Computed values

* Ge diffusion along the Σ5 (210)[001] symmetric tilt grain boundary in fcc Rh: PBEsol (remark: the same calculation in r2SCAN missed its lab check) energy penalty for substitutional occupancy by Ge relative to its most stable state there 0.00 eV, relative stability of the Ge_Rh–V_Rh pair (energy above the most stable Ge state there) 1.25 eV, ΔE of the Ge interstitial or interstitialcy vs. the most stable Ge configuration there 0.61 eV